{"compound": "thermal atomic layer deposition of Rh on Rh(211) using [RhCl(PF3)2]2 and O2", "system": "doses: 10 Pa for 2 s then 100 Pa for 10 s, with 5 s purges", "method": "a mean-field microkinetic model on RPBE//rev-vdW-DF2 (worse than guessing on published processes)", "remark": "this model missed its lab check; every site acts as a step edge in the model; saturation is unsure, as dense layers rebuild the surface; no growth of Rh, with solid RhO2 favoured; that may be false, as this functional puts deposition too far uphill; a gap in growth may be false, as a full layer can jam in the model", "net Rh gain per ALD cycle at a substrate temperature of 200 °C [atoms/nm²]": 0.00, "net Rh gain per ALD cycle at a substrate temperature of 300 °C [atoms/nm²]": 0.00}
{"compound": "cubic NiAl (nickel monoaluminide)", "space_group": "Pm-3m, #221", "system": "crystal surface cut parallel to the (2 2 -1) plane, unreconstructed stepped surface with (110) terraces, edge termination ranked second in stability by PBEsol at midpoint chemical potentials, minimum coordination number 7 (on Ni), Al-deficient by 0.5 atoms per period vs. bulk and terraces", "method": "LDA on rescaled PBEsol geometries", "remark": "not checked against measurements", "electron work function [eV]": 4.87}
{"compound": "Ge dangling bond with two Ge and one O back bonds near the Ge(001)/HfO2 interface", "system": "0.3 Å into the germanium from its lower (001) interface with HfO2 (interface 2)", "method": "HISS", "remark": "one site in one model; the same calculation in HSE06 failed its lab check on Si and SiC", "defect effective U parameter centered on charge state 0 [eV]": 0.41}
{"compound": "clean (110) facet of Mo", "system": "reaction ZnEt2 → ZnEt* + Et* (ZnEt2 = diethylzinc) at a full inhibitor layer of aniline (bound by aniline → C6H6N* + ½ H2; 2.6 per nm²), less one molecule per cell,, 1.54 nm² slab cell, gas phase at 10 Pa", "method": "transition-state theory on rev-vdW-DF2//r2SCAN+rVV10", "remark": "not checked against measurements; from a constrained structure, not a true saddle; with estimated vibrations", "Arrhenius activation energy of the surface reaction starting from the adsorbed state at 250 °C [eV]": 0.18, "log10 k_fwd (k_fwd in s⁻¹, adsorbed reactant) at 250 °C": 11.4, "log10 kr (reverse reaction, kr in s⁻¹) at 250 °C": 6.2, "lg of the reactive collision probability at the surface at 250 °C": 0.0}